HSE06 + spin-orbit coupling predicts that electron carriers in Re1 Te2 [P-1] has a S (300 K, doping 1e+18 cm⁻³) of -587 μV/K, a S (300 K, doping 1e+19 cm⁻³) of -390 μV/K, a S (300 K, doping 1e+20 cm⁻³) of -204 μV/K and a S (300 K, doping 1e+21 cm⁻³) of -66 μV/K.
r²SCAN+U gives Al3 Fe1 O8 Zn2 [R-3m] (at 300 K) a lattice thermal conductivity along the a axis within a single 100 nm grain of 12 W m⁻¹ K⁻¹, a lattice thermal conductivity along the b axis within a single 100 nm grain of 12 W m⁻¹ K⁻¹ and an intragrain lattice thermal conductivity along c for a grain size of 100 nm of 12 W m⁻¹ K⁻¹.
r²SCAN+U gives Ba1 Ca1 Fe4 O8 [P-31m] (at 300 K) a phonon frequency below which 50% of the heat is carried of 54 cm-1 and a phonon frequency below which 90% of the heat is carried of 256 cm-1.
r²SCAN gives Mg1 S3 Zn2 [Imm2] a highest longitudinal piezoelectric constant e of 0.23 C/m², a longitudinal d_max of 2.9 pC/N, a maximum piezoelectric strain constant in shear of 5.4 pC/N, an abs(dh) of 0.1 pC/N, a largest longitudinal piezoelectric voltage constant of 40.9 mV m/N and a square of the maximum thickness-mode electromechanical coupling factor of 0.6 %.